First-principles data

CrI₃ (chromic iodide), isolated sheet; SCAN; largest local spin magnetic moment μ_spin: 3.082 μ_B
Ga1 In3 S2 Se2 [P3m1], +3% biaxial strain in the (0001) plane; PBE+D3(BJ); cell volume per atom: 27.3 Å³ per atom
Al3 As2 Ga3 P4 [Pmm2], -1% uniaxial strain along [010]; DFT-PBE; strain energy Es: 0.788 meV/atom; uniaxial stress σ (positive in tension): -1.211 GPa
CrCl₃ (chromic chloride), isolated sheet, on the lattice of CrBr3; DFT-PBEsol; electron affinity (EA): 5.24 eV
As1 Bi1 Ga1 In1 [Pmm2]; DFT (LDA); softest optical mode frequency at q = 0 (negative if unstable): 32.33 cm^-1
InGa3Al2P6 [P3m1]; DFT (r2SCAN); calculated density: 3.683 g/cm³; mean distance to the closest neighbouring atom: 2.372 Å; a-axis length: 3.911 Å; lattice parameter c: 19.19 Å; avg. NN distance at the P site (4 neighbors): 2.397 Å
C2 Ge1 Pb3 [Imm2]; MACE-MPA-0 (machine-learned potential) (remark: without LO-TO splitting); maximum zone-center phonon frequency (no LO-TO splitting): 401 cm^-1
AgSi₄ (silver silicide) [Fmmm]; DFT-PBE; theoretical bandgap: 0.00 eV